DFT results

Crystal  Theory  Remark  Segregation energy from the same defect in bulk CuAl2 (negative if bound) [eV]
diffusion of the pair of substitutional Mn and a vacancy on Al sites along the (211) twin boundary in θ-CuAl2  RPBE  not checked against measurements  -0.56